Q: What does BLYP give for a P substitutional on N in rhombohedral Sc8C4N (R-3m) (substitution level 1/4) (remark: doubtful: the average over energy may be far from the value at the Fermi level itself, and can even change the other way)?
A: The N(E) within ~0.4 eV of E_F is 0.591 states/eV per atom.

Task: estimate the PBEsol result for a Co substitutional on Fe (site 1 of 3) in tetragonal Ni2PdPt3Fe6 (P4/mmm) (with 16.7% cobalt).
Answer: N(E) within ~0.4 eV of E_F 0.903 states/eV per atom, spin polarisation of the electronic states near the Fermi level -52.03 %, net μ_spin per cell 18.43 μ_B and maximum site-projected spin moment 2.885 μ_B

Q: What does PBEsol give for tetragonal AlAgPdPt (P4mm)?
A: The N(E) within ~0.4 eV of E_F is 0.265 states/eV per atom.

Task: estimate the HSE06 result for cubic Na3N (Pm-3m).
Answer: N(E) within ~0.4 eV of E_F 0.611 states/eV per atom

Task: estimate the GAM result for the neutral N interstitial in tetragonal MoNb14Ta (P4/mmm) (32-atom supercell).
Answer: N(E) within ~0.4 eV of E_F 1.154 states/eV per atom

Task: estimate the rMS-RPBEl result for In6P2As3Sb (P2/m).
Answer: N(E) within ~0.4 eV of E_F 0.440 states/eV per atom

Q: What does HSE12s give for Pu4Sb3P (Pm-3m)?
A: The N(E) within ~0.4 eV of E_F is 0.471 states/eV per atom, the spin polarisation of the electronic states near the Fermi level is 78.75 % and the maximum site-projected spin moment is 5.049 μ_B.

Task: estimate the r2SCAN result for a neutral N vacancy defect in trigonal ordered Ta0.5Nb0.5N (P-3m1) (36-atom supercell).
Answer: N(E) within ~0.4 eV of E_F 0.361 states/eV per atom

Task: estimate the GAM result for rhombohedral NiCaBa3 (R-3m).
Answer: N(E) within ~0.4 eV of E_F 0.939 states/eV per atom

Q: What does r²SCAN+rVV10 give for a Cu substitutional on Mn in cubic GaRh2Mn (Fm-3m) (substitution level 1/8)?
A: The N(E) within ~0.4 eV of E_F is 0.558 states/eV per atom, the spin polarisation of the electronic states near the Fermi level is 51.55 %, the net μ_spin per cell is 31.54 μ_B and the maximum site-projected spin moment is 3.848 μ_B.

Q: What does mBEEF give for a neutral Tl vacancy defect in trigonal Au2TlKTe2 (P-3m1) (24-atom supercell)?
A: The N(E) within ~0.4 eV of E_F is 0.118 states/eV per atom.

Task: estimate the PBEsol result for a Li substitutional on Ge in A15 Nb3Ge (with 12.5% lithium) (remark: doubtful: the average over energy may be far from the value at the Fermi level itself, and can even change the other way).
Answer: N(E) within ~0.4 eV of E_F 1.113 states/eV per atom

Task: estimate the MS-PBEl result for trigonal Rh9Ta2Pu (P-3m1).
Answer: N(E) within ~0.4 eV of E_F 0.903 states/eV per atom, spin polarisation of the electronic states near the Fermi level 36.76 % and maximum site-projected spin moment 3.767 μ_B

Q: What does HSE06 give for Cr3Si-type PtNb3?
A: The N(E) within ~0.4 eV of E_F is 0.802 states/eV per atom.

Task: estimate the HSE06 result for a neutral Pt vacancy defect (site 4 of 4) in tetragonal Pt7HfCa2P3 (I-4m2) (26-atom supercell).
Answer: N(E) within ~0.4 eV of E_F 0.248 states/eV per atom

Q: What does r²SCAN+D3(BJ)-ATM give for Hf3ZrO2 (Imma)?
A: The N(E) within ~0.4 eV of E_F is 0.443 states/eV per atom.

Q: What does r²SCAN+SOC give for Au substituting for Ag (14-fold site) in Ag4Zn3 (P6/mmm) (25% Au) (remark: doubtful: the cells may differ in a second way, such as a distortion that only some of them made, so their differences needn't come from the stated change)?
A: The N(E) within ~0.4 eV of E_F is 0.300 states/eV per atom.

Q: What does vdW-DF2 give for neutral antisite Mo on the W sublattice in hexagonal Ru3Mo2W (P-6m2) (54-atom supercell)?
A: The N(E) within ~0.4 eV of E_F is 0.931 states/eV per atom.

Task: estimate the PBEsol result for an Ir substitutional on Fe in tetragonal Pt3Fe (P4/mmm) (substitution level 1/8).
Answer: N(E) within ~0.4 eV of E_F 1.026 states/eV per atom, spin polarisation of the electronic states near the Fermi level -4.05 %, net μ_spin per cell 4.308 μ_B and maximum site-projected spin moment 3.301 μ_B

Task: estimate the OFR2 result for trigonal Al4CuAg (P3m1).
Answer: N(E) within ~0.4 eV of E_F 0.314 states/eV per atom

When UPS (P4/nmm) is measured, the ordered moment is 1.6 μB (ZrSiS type, for U).
Q: What does PBEsol give for tetragonal UPS (P4/nmm)?
A: The N(E) within ~0.4 eV of E_F is 1.577 states/eV per atom, the spin polarisation of the electronic states near the Fermi level is 59.15 % and the maximum site-projected spin moment is 1.618 μ_B.

Task: estimate the PBEsol result for a neutral Mn vacancy in NbMnCoGa (F-43m) (32-atom cell) (remark: doubtful: the average over energy may be far from the value at the Fermi level itself, and can even change the other way).
Answer: N(E) within ~0.4 eV of E_F 0.691 states/eV per atom

Task: estimate the OFR2 result for Ni3Mg2Si Laves phase.
Answer: N(E) within ~0.4 eV of E_F 0.444 states/eV per atom

Q: What does r2SCAN give for hexagonal Co4MoNb (P-6m2) (remark: doubtful: the cells may be in different spin or electronic states, so their differences needn't come from the stated change)?
A: The N(E) within ~0.4 eV of E_F is 1.457 states/eV per atom.